## Ga$_{5}$P$_{4}$Sb [Cm]
DFT-r2SCAN results
remark: doubtful: two programs disagree under PBEsol
m$_{h}$* (harmonic average over directions): 0.210 m_e

## TiNbAl$_{6}$(010) [C2/m], 7.6-Å-thick slab
DFT-PBEsol results
electronic DOS in a window of about ±0.2 eV centered on the Fermi energy: 0.630 states/eV per atom

## B$_{2}$NAs [C2], freestanding sheet, N = 2 layers
rev-vdW-DF2 results
EA: 4.0 eV

## Pb$_{2}$O$_{3}$ (lead sesquioxide) [P2$_{1}$/c], (001) face, 3.6-Å-thick slab
DFT-PBEsol results
ionisation energy: 5.5 eV

## FeNi2 [Cmcm], (001) surface, 8.7 Å film
r²SCAN+rVV10 results
calculated VBM–CBM gap: 0.0 eV

## CaMg$_{5}$Ga$_{2}$ [C2/m]
PET-OMat-S (machine-learned potential) results
cell volume per atom: 23 Å³/atom

## Mg3Zn2In [P4/mmm]
DFT-r2SCAN results
electronic DOS in a window of about ±0.2 eV centered on the Fermi energy: 0.321 states/eV per atom

## wurtzite-stannite CZTS
B3LYP results
calculated electronic gap between occupied and empty levels: 1.512 eV

## rhombohedral perovskite praseodymium aluminate
PBEsol+SOC results
max. atomic spin moment m$_{s}$: 1.852 Bohr magnetons
largest single-atom μ$_{orb}$ (magnitude): 1.604 Bohr magnetons

## HfWSi [Pnma], In$_{\mathrm{Si}}$, on 1 of 8 sublattice sites
DFT-HSE06 results
substitution energy: 2.7 eV

## Nb$_{2}$Cu$_{3}$Si [P6$_{3}$/mmc], Cr$_{\mathrm{Nb}}$, on 1 of 12 sublattice sites
AM05 results
electronic DOS in a window of about ±0.4 eV centered on the Fermi energy: 0.864 states/eV per atom
spin polarisation in the vicinity of the Fermi level: -7.78 %
net spin magnetisation per cell: 2.518 Bohr magnetons
max. atomic spin moment m$_{s}$: 2.860 Bohr magnetons

## CaVO3, (100) film, about 8 Å thick, with Se for the outermost O
DFT-r2SCAN results
remark: doubtful
electronic DOS in a window of about ±0.2 eV centered on the Fermi energy: 0.175 states/eV per atom
spin polarisation in the vicinity of the Fermi level: 99.91 %

## MgNbPt2 [P4/mmm], (110) surface, 4.0 Å film
DFT-r2SCAN results
E$_{surf}$: 2.0 J m⁻²

## W$_{2}$Ru$_{3}$Ir$_{3}$ [P-6m2], Ta$_{\mathrm{W}}$ (site 1 of 2), on 1 of 6 sublattice sites
r²SCAN+rVV10 results
remark: doubtful: it includes the strain energy of another functional's geometry
substitution energy: -0.8 eV

## Ti$_{5}$NbC$_{2}$N$_{4}$ [P3m1], Nb$_{\mathrm{Ti}}^{0}$ (site 4 of 5), 48-site supercell
DFT-r2SCAN results
remark: doubtful: the cells may differ in a second way, such as a distortion that only some of them made, so their differences needn't come from the stated change
electronic DOS in a window of about ±0.4 eV centered on the Fermi energy: 0.319 states/eV per atom

## In3Ga5P2Sb6 [Pmm2], neutral Ga-on-Sb antisite (site 3 of 6), 32-atom cell
DFT-r2SCAN results
avg. 1NN radial relaxation around the defect (+ outward, − inward): -0.137 angstrom
maximum host-atom displacement: 0.148 angstrom

## Ta$_{3}$Mo$_{3}$CN$_{3}$ [P4mm], W$_{\mathrm{Mo}}$ (next to 2 N), on 1 of 12 sublattice sites
MACE-MPA-0 (machine-learned potential) results
substitution energy: 0.2 eV

## Zr$_{3}$C$_{2}$S [P6$_{3}$/mmc], N$_{\mathrm{C}}$, on 1 of 16 sublattice sites
r²SCAN+SOC results
electronic DOS in a window of about ±0.4 eV centered on the Fermi energy: 0.242 states/eV per atom

## BiTe$_{2}$Br$_{4}$ [P-1], I$_{\mathrm{Te}}$ (site 2 of 2), on 1 of 8 sublattice sites
HSE06+D3(BJ) results
remark: doubtful: it includes the strain energy of another functional's geometry
substitution energy: 0.0 eV

## La$_{3}$RhO$_{7}$ [Cmcm]
DFT-PBEsol results
longitudinal wave speed c$_{L}$ in a polycrystal: 5.407 km/s
S-wave velocity of the polycrystalline material: 2.907 km/s
θ$_{D}$ from elastic constants: 400.9 K

## In$_{2}$AlSb$_{3}$ [Cmc2$_{1}$], Zn$_{\mathrm{Al}}$, on 1 of 4 sublattice sites
DFT-PBEsol results
substitution energy: 0.2 eV

## BaLa$_{8}$Ir$_{4}$(110) [C2/m], 8.2-Å-thick slab
DFT-PBEsol results
E$_{surf}$: 0.8 J m⁻²

## monoclinic lanthanum tantalate
DFT-PBEsol results
calculated largest gap near E$_{F}$: 3.461 eV
calculated electronic gap between occupied and empty levels: 3.461 eV

## V$_{2}$WFe [Fm-3m]
MACE-MPA-0 (machine-learned potential) results
longitudinal wave speed c$_{L}$ in a polycrystal: 6.005 km/s
S-wave velocity of the polycrystalline material: 2.843 km/s
θ$_{D}$ from elastic constants: 401.0 K